Calculated properties

According to WC, the (112̄0) facet of In₂GaAs₂Sb in P3m1 (8.6 Å thick film) has an electron affinity χ of 3.81 eV.

At the MACE-MPA-0 (machine-learned potential) level, Rh₂Cu in I4/mcm shows a cell volume per atom of 13.7 Å^3/atom.

At the PET-MAD-S 1.6 (machine-learned potential) level, ordered Ta₀.₅Nb₀.₅N in Pmm2 shows a compression modulus of 277 GPa.

According to DFT-PBE, a Bi-on-Ge substitution (site 4 of 5) in ordered Si₃.₅Ge₂.₅C in R3m (on 1 of 15 sublattice sites) has a unit-cell edge length a of 3.756 angstrom, a lattice parameter c of 65.06 angstrom, a mean distance between the dopant and its 4 nearest neighbours of 2.615 angstrom and a relative change in mean atomic volume of 1.666 %.